Calculated properties

hydroxylated (1̄11) face of monoclinic-phase HfO₂ bearing 2.3 terminal and 2.3 bridging OH groups per square nanometer, surface Hf atom (bonded to 6 O and H, and to C of the adsorbate; 1.8 Å below the adsorbate-free surface's top heavy atom) beside intact adsorbed AlMe2(OiPr), surface concentration Γ = 0.76 nm⁻² by PBEsol ΔSCF on r²SCAN+rVV10 geometries (remark: its lab check passed, but had no case like this; less sure for a transition metal in a compound) -> core-level Hf 4f7/2 binding-energy shift (relative to the substrate's own line) 0.08 eV